Calculated properties

Crystal, Space group, System, Method, Calculated Eg (direct) [eV], measured
FeSi-type osmium monosilicide, -, on the r2SCAN structure, QSGW with the vertex, 0.76, "band gap 0.34 eV (cubic FeSi type, 300 K)"
B4C (boron carbide), Cm, -, SCAN, 3.59, "B4C (R-3m): band gap 2.09 eV (boron carbide, exact stoichiometry not stated; later revised value)"